According to LDA (VWN), TiMoN2 (P-3m1) has a density of states within about 0.2 eV of the Fermi energy of 0.288 states/eV per atom and a Fermi velocity averaged over the Fermi surface of 3.485 10⁵ m/s.

According to PBE, Hf2TiN2 (R3m) (remark: doubtful: the average over energy may be far from the value at the Fermi level itself, and can even change the other way) has a density of states within about 0.2 eV of the Fermi energy of 0.364 states/eV per atom.

According to PBE, Hf<sub>2</sub>Ru<sub>3</sub>N<sub>5</sub> (hafnium ruthenium nitride) (I4/mmm) has a density of states within about 0.2 eV of the Fermi energy of 0.518 states/eV per atom, a spin polarization near E<sub>F</sub> of -38.78 % and a maximum site-projected spin moment of 0.492 μ_B.

At the r2SCAN level, HfTiCr<sub>2</sub>N<sub>4</sub> (hafnium titanium chromium nitride) (P2/m) (remark: doubtful) shows a density of states within about 0.2 eV of the Fermi energy of 0.223 states/eV per atom, a spin polarization near E<sub>F</sub> of -76.23 % and a maximum site-projected spin moment of 2.520 μ_B.

According to PBE, ZrN (zirconium nitride) (Fm-3m) (on the lattice of TiN) has a density of states within about 0.2 eV of the Fermi energy of 0.265 states/eV per atom and a Fermi velocity averaged over the Fermi surface of 11.96 10⁵ m/s.

According to r2SCAN, intermetallic NiAl<sub>3</sub> (R-3m) (remark: doubtful) has a density of states within about 0.2 eV of the Fermi energy of 0.263 states/eV per atom.

According to revPBE, intermetallic TaCu (P6<sub>3</sub>/mmc) (remark: doubtful) has a density of states within about 0.2 eV of the Fermi energy of 0.458 states/eV per atom and a Fermi velocity averaged over the Fermi surface of 3.344 10⁵ m/s.

According to LDA, MgOsO3 (R-3) has a density of states within about 0.2 eV of the Fermi energy of 0.760 states/eV per atom, a spin polarization near E<sub>F</sub> of -0.84 % and a maximum site-projected spin moment of 0.051 μ_B.

According to r2SCAN+rVV10, anatase IrO<sub>2</sub> has a density of states within about 0.2 eV of the Fermi energy of 0.581 states/eV per atom.

At the PBEsol level, MoFeB<sub>2</sub> (molybdenum iron boride) (Pmc2<sub>1</sub>) (+1% biaxial strain in the (100) plane) shows a density of states within about 0.2 eV of the Fermi energy of 0.641 states/eV per atom, a spin polarization near E<sub>F</sub> of -40.22 %, a maximum site-projected spin moment of 1.398 μ_B, a strain-induced change in total energy of 3.124 meV per atom and a mean biaxial stress (tension positive) of 5.574 GPa.

At the PBEsol level, LiCo<sub>2</sub>GaO<sub>4</sub> (lithium cobalt gallium oxide) (C2/m) (at 16 GPa) shows a density of states within about 0.2 eV of the Fermi energy of 0.837 states/eV per atom.

At the revTPSS level, BaSrRu<sub>2</sub>O<sub>6</sub> (barium strontium ruthenium oxide) (Amm2) (+2.4% biaxial strain in the (001) plane) shows a density of states within about 0.2 eV of the Fermi energy of 0.587 states/eV per atom.